compound & symmetry & case & method & remark & result \\
\hline
rhombohedral Ti2VMo2 & R-3m & - & PBEsol & - & compression modulus 184 GPa \\
orthorhombic Sc4In2AsTe & Cmmm & - & r²SCAN & - & elastic-constant Debye temperature TD 208.8 K \\
La2CuNi2 & Immm & - & vdW-DF-C09 & - & formation energy from the elements -0.19 eV/atom \\
HgMg3S2Te2 & R3m & - & HSE06 & - & calculated direct band gap 1.038 eV; harmonic mean of the directional hole effective masses 0.279 m_e \\
tetragonal BaRu2GeP & I4mm & - & PBEsol & - & resistivity–mean free path product in the basal plane 25.10 10⁻¹⁶ Ω m²; c-axis resistivity–mean free path product 13.50 10⁻¹⁶ Ω m²; Poisson's ratio (Voigt–Reuss–Hill average) 0.230; longitudinal wave velocity of the polycrystalline aggregate 4.465 km s⁻¹; vt (polycrystal) 2.646 km s⁻¹; elastic-constant Debye temperature TD 323.4 K \\
rhombohedral AlB6N4P3 & R3m & +3% biaxial strain in (0001), no Poisson relaxation & r²SCAN & - & strain energy 25.80 meV atom⁻¹; mean in-plane stress σ∥ (positive = tensile) 14.24 GPa \\
trigonal TaNb2SiC4 & P3m1 & external pressure of 4.5 GPa & r²SCAN & - & near-Fermi-level density of states (DOS, window half-width ≈ 0.2 eV) 0.396 states/eV per atom \\
FeCuC5N6O & I4mm & -2.4% biaxial strain in the (001) plane & HSE06 & - & cell volume per atom 19.1 Å3/atom \\
monoclinic ordered Al2As0.5Sb0.5Bi & P2/m & - & r²SCAN & - & cell volume per atom 23.4 Å3/atom \\
ZnSiAs2 & R3m & at 1.5 GPa & HSE06 & - & cell volume per atom 21.5 Å3/atom \\
Ga6N2P3As & P3m1 & +3% biaxial strain in the (0001) plane, other dimensions held & HISS & - & near-Fermi-level density of states (DOS, window half-width ≈ 0.4 eV) 0.023 states/eV per atom; strain energy 23.70 meV atom⁻¹; mean in-plane stress σ∥ (positive = tensile) 6.860 GPa \\
Li2O & P42/mnm & -3.6% biaxial strain in the (110) plane, other dimensions held & PBEsol & - & strain energy 18.94 meV atom⁻¹; mean in-plane stress σ∥ (positive = tensile) -8.907 GPa \\
tetragonal BiSbO4 & I41/a & - & LDA & - & harmonic mean of the directional hole effective masses 1.617 m_e \\
HfSe & F-43m & - & r²SCAN & - & formation energy from the elements -0.46 eV/atom \\
CsC2O2 & C2/m & - & PBEsol & - & static k value 6.6 \\
triclinic ordered MnAs1.5P2.5 & P1 & - & r²SCAN & doubtful: the gap is so narrow that the bands may be inverted & harmonic mean of the directional hole effective masses 1.157 m_e \\
tetragonal SrLaRu2Ge2 & P4mm & - & PBEsol & - & softest optical mode frequency at q = 0 (negative if unstable) 98.95 cm⁻¹; phonon-induced electrical resistivity parallel to the basal plane at 300 K 83.15 uOhm cm; phonon-limited resistivity along the c axis at 300 K 51.25 uOhm cm; electron-phonon mass enhancement parameter λ 0.396; electronic mean free path ℓ at 300 K 3.108 nm \\
MgZnGe2P4 & I-4 & on the lattice of MgCdGe2P4 & optPBE-vdW & - & calculated energy gap 0.76 eV \\
tetragonal ordered Cs0.5Rb0.5HI2 & I422 & - & WC & - & formation energy from the elements -1.09 eV/atom \\
Nb2CrMn & Fm-3m & - & HISS & - & softest optical mode frequency at q = 0 (negative if unstable) 244.1 cm⁻¹ \\
hexagonal Hf2CN & P63/mmc & - & BEEF-vdW & - & near-Fermi-level density of states (DOS, window half-width ≈ 0.2 eV) 0.344 states/eV per atom \\
tetragonal Li2HgBr4 & I-42m & external pressure of 1 GPa & PBEsol & - & softest optical mode frequency at q = 0 (negative if unstable) 42.34 cm⁻¹; mean high-frequency relative permittivity 3.876; static refractive index n(0) averaged over directions 1.969; linear birefringence (e-ray index minus o-ray index) -0.031 \\
tetragonal PtPdAgAl & P4mm & - & r²SCAN+SOC & doubtful: it includes the strain energy of another functional's geometry & formation energy from the elements -0.65 eV/atom \\
triclinic C4F12P2 & P-1 & external pressure of 0.5 GPa & r²SCAN+D3(BJ) & - & softest optical mode frequency at q = 0 (negative if unstable) 20.83 cm⁻¹ \\
ErTeF & P4/nmm & - & HSE06 & - & near-Fermi-level density of states (DOS, window half-width ≈ 0.2 eV) 1.417 states/eV per atom; DOS spin polarization near EF -69.92 %; largest local magnetic moment (spin contribution) 2.535 μ_B \\
tetragonal ordered SrAgSi0.5Ge0.5 & P4mm & - & rSCAN & - & near-Fermi-level density of states (DOS, window half-width ≈ 0.2 eV) 0.544 states/eV per atom \\
rhombohedral CdZn2In2O6 & R3m & - & SevenNet-0 (machine-learned potential) & without LO-TO splitting & maximum zone-center phonon frequency (no LO-TO splitting) 613 cm⁻¹ \\
rhombohedral V6Mo & R-3 & (0001) biaxial strain, ε = +1.5% & r²SCAN & - & cell volume per atom 13.7 Å3/atom \\
trigonal RbZnLuBr6 & P312 & - & PET-OMAD-S (machine-learned potential) & - & formation energy from the elements -1.50 eV/atom \\
tetragonal AgMn2InTe4 & I-42m & +1.5% biaxial strain in (001), no Poisson relaxation & r²SCAN & - & calculated energy gap 1.52 eV \\
SrPt2Hg3 & P6/mmm & - & r²SCAN & - & cell volume per atom 22.7 Å3/atom \\
tetragonal La4Pd2Zn2BC & I4/mmm & -2.4% [100] uniaxial strain & PBEsol & - & cell volume per atom 22.3 Å3/atom \\